Calculated properties

With DFT (r2SCAN), we obtain for intermetallic Sc2RhPd (Fm-3m, #225) a volume per atom of 17.2 Å^3/atom.
Calculations on MgAl2VO6 (magnesium aluminum vanadium oxide) (P1, #1) with r2SCAN+U shifted to the HSE06 gap yield a direct absorption edge (α = 1 μm⁻¹) of 3.15 eV, a theoretical energy difference ΔE (absorption onset minus band gap) of 0.06 eV, a direct absorption edge (α = 10 μm⁻¹) of 4.78 eV, a direct-transition absorption coefficient α(589 nm) of 0.00 per μm and a photovoltaic efficiency limit of a 0.5 μm film from direct optical transitions of 2.2 %.
Calculations on C14H24Cu2O22 (P-1, #2) with r2SCAN+rVV10 yield an average partial charge on copper by Bader partitioning of 1.29 e, an average partial charge on hydrogen by Bader partitioning of 0.55 e, an average partial charge on carbon by Bader partitioning of 0.80 e and an average partial charge on oxygen by Bader partitioning of -1.22 e.
Calculations on Pd4Au3Sb2 (palladium gold antimonide) (C2/m, #12) with DFT (r2SCAN) yield a volume per atom of 17.4 Å^3/atom.
Calculations on Ba2ZnAl4Ge3 (barium zinc aluminum germanide) (P-4m2, #115) with DFT (r2SCAN) yield an unscreened plasma energy of the conduction electrons of 4.50 eV, a minimum Drude plasma frequency over polarization directions of 1.39 eV, a lowest plasmon frequency of 12.55 eV, a solar energy absorption of an opaque layer of 40 %, a visible transmittance T_vis at a film thickness of 10 nm of 21 % and an energy width ΔE of the hyperbolic window of 0.26 eV.
Calculations on intermetallic BaSr2Ag9 (R-3m, #166) with DFT (r2SCAN) yield an energy width ΔE of the hyperbolic window of 0.00 eV and a mean ε2 over 800–2500 nm (interband only, no Drude term) of 45.
With r2SCAN+rVV10 shifted to the HSE06 gap, we obtain for C8H11N3O6S (P-1, #2) a direct absorption edge (α = 1 μm⁻¹) of 4.21 eV, a theoretical energy difference ΔE (absorption onset minus band gap) of 0.00 eV, a direct absorption edge (α = 10 μm⁻¹) of 4.24 eV, a direct-transition absorption coefficient α(589 nm) of 0.00 per μm and a photovoltaic efficiency limit of a 0.5 μm film from direct optical transitions of 0.0 %.
With r2SCAN+rVV10, we obtain for Cs3La2PuSe6 (C2/m) a volume per atom of 35.1 Å^3/atom.
Calculations on Pu2NSCl2 (Pmc21, #26) with r2SCAN+rVV10 yield a magnetization M of 1.50 μB/atom.
With DFT (r2SCAN), we obtain for Cu3GaGe (copper gallium germanide) (Pmmn, #59) a n(Ge 4s) per atom summed over filled states of 1.6, a Ge 4s-band center vs. E_F (occupied states) of -8.62 eV, a n(Ge 4p) per atom summed over filled states of 3.0 and a Ge 4p-band center vs. E_F (occupied states) of -3.70 eV.
Calculations on HfMn4B2 (hafnium manganese boride) (Cmmm, #65) with DFT (r2SCAN) yield a DOS(E_F) (with SOC) of 0.40 per eV per atom and a cohesive energy with SOC of 4.82 eV per atom.
Calculations on silver hexachloroplatinate (Ag2PtCl6) (R-3, #148) with r2SCAN+rVV10 shifted to the HSE06 gap yield a n_⊥c (λ = 589 nm) of 2.39 and a refractive index along the c axis at 589 nm of 2.27.
Calculations on Cs3RbPu2Br9 (cesium rubidium plutonium bromide) (C2/m, #12) with r2SCAN+U yield an EFG tensor eigenvalue V_zz for Rb of -4.31 ×10²¹ V/m², an asymmetry parameter of the electric field gradient at Rb of 0.03, a Rb quadrupolar coupling constant C_Q (absolute value) of 13.9 MHz and a Rb NQR frequency ν_NQR (highest line) of 6.95 MHz.
Calculations on U2(C2O4)F6·2H2O (C2/c, #15) with hybrid DFT (HSE06) yield a largest absolute integrated magnetization in any U atomic sphere of 1.71 Bohr magnetons.
With DFT (r2SCAN), we obtain for Y6P3TeS2 (C2/m, #12) an interband part of Im ε(ω) at a photon energy of 3 eV of 5.6 and an interband part of Im ε(ω) at a photon energy of 5 eV of 8.1.
With DFT (r2SCAN), we obtain for intermetallic SrZn2GaAl (I4mm, #107) a plasma frequency of 6.03 eV, an rms electron group velocity at E_F of 9.40 ×10⁵ m/s, a figure of merit ρ_0λ of 13.0 ×10⁻¹⁶ Ω m², a minimum plasma energy ħω_p of 5.77 eV, an ω_p,max of 6.53 eV and a ρλ product along the best axis of 11.9 ×10⁻¹⁶ Ω m².
Calculations on Mn2CrVSe6 (manganese chromium vanadium selenide) (R3, #146) with DFT (r2SCAN) yield a volume per atom of 20.6 Å^3/atom.
Calculations on intermetallic CuAu3Zn (C2/c, #15) with DFT (r2SCAN) yield a real relative permittivity (n² − k²) at 633 nm of -15 and an imaginary dielectric function ε_2(633 nm) of 3.8.
Calculations on Li2TaNbOs2Si2 (P-4m2) with hybrid DFT (HSE06) yield a theoretical band gap E_g of 0.80 eV.
Calculations on Sr2NiBiN (P4/mmm) with DFT (r2SCAN) yield a K_0 of 63 GPa.
With r2SCAN+rVV10, we obtain for CuBa2TeS5 (Cmc21, #36) an EFG tensor eigenvalue V_zz for Cu of 3.89 ×10²¹ V/m², an asymmetry parameter of the electric field gradient at Cu of 0.01, a Cu quadrupolar coupling constant C_Q (absolute value) of 20.7 MHz, a Cu NQR frequency ν_NQR (highest line) of 10.3 MHz, an EFG tensor eigenvalue V_zz for Te of -14.6 ×10²¹ V/m² and an asymmetry parameter of the electric field gradient at Te of 0.80.
With DFT (r2SCAN), we obtain for Mg2Zr2GaAl (P-6m2) a formation energy per atom of -0.31 eV per atom.
Calculations on Sc2SbTe (R-3m, #166) with r2SCAN+rVV10 yield a Sb quadrupolar coupling constant C_Q (absolute value) of 5.83 MHz, a Sb NQR frequency ν_NQR (highest line) of 1.75 MHz, an EFG tensor eigenvalue V_zz for Te of -0.15 ×10²¹ V/m² and an asymmetry parameter of the electric field gradient at Te of 0.00.
Calculations on intermetallic Ca3Zn8 (Immm, #71) with DFT (r2SCAN) yield a DOS(E_F) of 0.51 per eV per atom.
Calculations on Na3UNp2S6 (sodium uranium neptunium sulfide) (C2/m, #12) with DFT (r2SCAN) yield a valence-band separation E_v1 − E_v2 within the VBM spin channel of 0.00 eV.
With DFT (r2SCAN), we obtain for CdB2O6H4 (C2/c, #15) a valence-band separation E_v1 − E_v2 of 0.13 eV.
With r2SCAN+rVV10, we obtain for AmI5 (Cm) an Am-projected spin moment magnitude from a calculation with spin-orbit coupling of 5.94 Bohr magnetons and a net spin magnetisation including spin-orbit coupling of 5.92 μB per formula unit.
With DFT (r2SCAN), we obtain for LiMgPd2In2 (P-3m1) a formation energy per atom of -0.61 eV per atom.
With DFT (r2SCAN), we obtain for intermetallic YPd2Bi (Pmmn, #59) a real relative permittivity (n² − k²) at 633 nm of -4.5 and an imaginary dielectric function ε_2(633 nm) of 18.
With r2SCAN+U+rVV10, we obtain for KNiRuCl6 (P312) an average partial charge on potassium by Bader partitioning of 0.88 e, an average partial charge on nickel by Bader partitioning of 1.17 e, an average partial charge on ruthenium by Bader partitioning of 1.23 e and an average partial charge on chlorine by Bader partitioning of -0.55 e.
With DFT (r2SCAN), we obtain for CuFe2S4 (copper iron sulfide) (R3m, #160) a formation energy per atom of -0.44 eV per atom.
With r2SCAN+rVV10, we obtain for K7TaAs4 (potassium tantalum arsenide) (Pmn21, #31) an arsenic 4p band centre (filled states only, valence band top at zero) of -1.09 eV.